{"compound": "intermetallic PdAl", "space_group": "P213", "system": "Zn_{Pd} center, 1 in every 16 substituted", "method": "r2SCAN-L", "density of electronic states g(E) within roughly 0.4 eV on either side of the Fermi level [states/eV per atom]": 0.181}
{"compound": "copper zinc aluminum selenide (Cu2ZnAlSe4)", "space_group": "I-42m", "system": "Se_{i}^{0} center, cell size N_atoms = 32", "method": "PBEsol", "density of electronic states g(E) within roughly 0.4 eV on either side of the Fermi level [states/eV per atom]": 0.454}
{"compound": "intermetallic ZrPd6Zn", "space_group": "P4/mmm", "method": "optPBE-vdW", "density of electronic states g(E) within roughly 0.4 eV on either side of the Fermi level [states/eV per atom]": 0.623}
{"compound": "copper aluminum telluride (Cu3AlTe4)", "space_group": "P-43m", "method": "HSEsol", "density of electronic states g(E) within roughly 0.4 eV on either side of the Fermi level [states/eV per atom]": 0.403}
{"compound": "intermetallic La6RuIr2Rh", "space_group": "R3", "method": "r2SCAN+SOC", "density of electronic states g(E) within roughly 0.4 eV on either side of the Fermi level [states/eV per atom]": 0.541}
{"compound": "ScAgZn2", "space_group": "F-43m", "system": "neutral Sc vacancy, 32-atom cell", "method": "HSE06", "density of electronic states g(E) within roughly 0.4 eV on either side of the Fermi level [states/eV per atom]": 0.335}
{"compound": "rock-salt hafnium carbide", "method": "HSEsol", "density of electronic states g(E) within roughly 0.4 eV on either side of the Fermi level [states/eV per atom]": 0.101}
{"compound": "intermetallic PdCuIn4", "space_group": "I422", "system": "N_{i}^{0} center, cell size N_atoms = 24", "method": "r2SCAN", "remark": "doubtful", "density of electronic states g(E) within roughly 0.4 eV on either side of the Fermi level [states/eV per atom]": 0.322}
{"compound": "GeSi3C3Sn", "space_group": "Pm", "system": "Sb substituting for Sn, 1 in 4", "method": "HSE06", "density of electronic states g(E) within roughly 0.4 eV on either side of the Fermi level [states/eV per atom]": 0.052}
{"compound": "intermetallic La8Ir3PdAu4", "space_group": "R-3m", "system": "V_{La}^{0} center (next to 3 Au, 2 Ir and 1 Pd), cell size N_atoms = 32", "method": "PBEsol", "density of electronic states g(E) within roughly 0.4 eV on either side of the Fermi level [states/eV per atom]": 0.608}
{"compound": "manganese ruthenium iridium germanide (MnRuIrGe)", "space_group": "F-43m", "system": "Mn_{Ru}^{0} center, cell size N_atoms = 32", "method": "r2SCAN", "density of electronic states g(E) within roughly 0.4 eV on either side of the Fermi level [states/eV per atom]": 0.441, "spin polarization ratio near the Fermi energy [%]": 83.64, "net μ_spin per cell [Bohr magnetons]": 37.38, "largest single-site spin moment (m_max) [Bohr magnetons]": 3.935}
{"compound": "yttrium scandium indium oxide (Y2Sc2In2O)", "space_group": "I4/mmm", "method": "LDA", "remark": "doubtful: the average over energy may be far from the value at the Fermi level itself, and can even change the other way", "density of electronic states g(E) within roughly 0.4 eV on either side of the Fermi level [states/eV per atom]": 0.613}
{"compound": "HfTaB4", "space_group": "P6/mmm", "method": "LDA", "density of electronic states g(E) within roughly 0.4 eV on either side of the Fermi level [states/eV per atom]": 0.230}
{"compound": "Hf3Zr3CN5", "space_group": "Pmm2", "system": "O_{i}^{0} center, cell size N_atoms = 24", "method": "r2SCAN", "density of electronic states g(E) within roughly 0.4 eV on either side of the Fermi level [states/eV per atom]": 0.234}
{"compound": "intermetallic Pd3Cu3Sn2", "space_group": "Pmm2", "system": "Cu_{Pd}^{0} center (site 2 of 2), cell size N_atoms = 32", "method": "TASK", "density of electronic states g(E) within roughly 0.4 eV on either side of the Fermi level [states/eV per atom]": 0.319}
{"compound": "intermetallic TiRu3Al2", "space_group": "P4/mmm", "system": "Al_{Ru}^{0} center (next to 8 Al), cell size N_atoms = 24", "method": "r2SCAN", "density of electronic states g(E) within roughly 0.4 eV on either side of the Fermi level [states/eV per atom]": 0.397}